Calculated properties

[N12] tetragonal Pd2CuIn in I4/mmm: mean atomic volume = 15.2 Å³/atom
[EAM (force field)] tetragonal TiCo2Pt in P4/mmm, -2.25% biaxial strain in the (001) plane, other dimensions held (remark: doubtful: it relaxed to a cell whose proportions differ from the given one's by over 8%): frequency of the lowest Γ-point optical mode (negative values denote imaginary frequencies) = 148.0 cm⁻¹
[r²SCAN+rVV10+SOC] trigonal PtAu2 in P-3m1: mean atomic volume = 16.3 Å³/atom
[AM05] rhombohedral CuNO3 in R-3c: calculated electronic band gap = 0.65 eV
[HSE] orthorhombic Sc2TiTe4 in Cmmm, on the lattice of Sc2HfTe4: net magnetization = 0.23 μB/atom
[r²SCAN] rhombohedral Al4P3As in R3m, at 6 GPa: a-axis lattice constant = 3.827 angstrom, cell parameter along the c axis = 37.50 angstrom, density ρ = 2.889 g cm⁻³, mean distance to the closest neighbouring atom = 2.331 angstrom, smallest first-neighbour distance of arsenic = 2.372 angstrom, distance from As to its farthest first-shell neighbor = 2.399 angstrom
[PET-MAD-S 1.6 (machine-learned potential)] trigonal InGa5As3Sb3 in P3m1, +2.4% biaxial strain in the (0001) plane: energy relative to the unstrained structure = 11.29 meV per atom, average in-plane stress (tensile positive) = 2.707 GPa
[GGA-PBEsol] cubic HfCu3S4 in P-43m: DOS near EF (about ±0.2 eV) = 0.975 states/eV per atom, Voigt–Reuss–Hill shear modulus = 19.14 GPa, Young's modulus (Voigt–Reuss–Hill average) = 49.02 GPa, second-order elastic constant C11 = 85.44 GPa, second-order elastic constant C12 = 13.13 GPa, second-order elastic constant C44 = 12.14 GPa
[HSE] rhombohedral Mg2STe in R3m, +4.5% biaxial strain in the (0001) plane: calculated electronic band gap = 2.48 eV
[HSE] trigonal Ga2AlN2Sb in P3m1 (remark: without LO-TO splitting): highest optical phonon frequency at Γ = 696 cm⁻¹
[r²SCAN] rhombohedral MgCdZn2S4 in R3m: calculated minimum vertical band gap = 2.180 eV
[PBEsol+SOC] tetragonal Ti4Al in I4/m: DOS near EF (about ±0.2 eV) = 1.358 states/eV per atom
[r²SCAN+rVV10] Sn2PtS6 in C2/m: mean atomic volume = 21.7 Å³/atom
[r²SCAN+D3(BJ)-ATM] trigonal Al2WO6 in P-31m, -3.6% biaxial strain in the (0001) plane (remark: without LO-TO splitting): highest optical phonon frequency at Γ = 931 cm⁻¹
[MS1] trigonal SbTeI in P3m1: calculated electronic band gap = 0.95 eV; vs observed: SbTeI (phase not stated): optical gap = 1.28 eV (in the basal plane, E perpendicular to c)
[r²SCAN] ScZn2SbS5O in P1: ω_max(Γ) of the simulation cell = 556.3 cm⁻¹, mixing enthalpy with respect to R3 ScZn2SbO6 and R3 ScZn2SbS6 = 21.79 meV per atom
[HSE] monoclinic In3GaN4 in Pm: calculated minimum vertical band gap = 1.065 eV
[r²SCAN+SOC] rhombohedral SrPtZn2 in R3m: mean atomic volume = 22.5 Å³/atom
[DFT-LDA] trigonal CsKNaAs in P-3m1: formation energy from the elements = -0.42 eV atom⁻¹
[CAM-B3LYP] In4Al3As2P5 in R3m: mean atomic volume = 24.1 Å³/atom
[r²SCAN] tetragonal Zr4WCr in P4/mmm: DOS near EF (about ±0.2 eV) = 1.234 states/eV per atom, spin polarization ratio near the Fermi energy = 4.47 %, highest spin magnetic moment among all atomic sites = 3.350 Bohr magnetons
[r²SCAN] orthorhombic Ti3MoIr2 in Cmmm, +1% biaxial strain in the (001) plane, other dimensions held: frequency of the lowest Γ-point optical mode (negative values denote imaginary frequencies) = 107.4 cm⁻¹
[r²SCAN] tetragonal SrCa3Ru4P4 in I4mm: DOS near EF (about ±0.4 eV) = 0.511 states/eV per atom, ω_max(Γ) of the simulation cell = 388.8 cm⁻¹
[MACE-MPA-0 (machine-learned potential)] AlHf4N4 in I4/m, at 4 GPa: frequency of the lowest Γ-point optical mode (negative values denote imaginary frequencies) = 86.07 cm⁻¹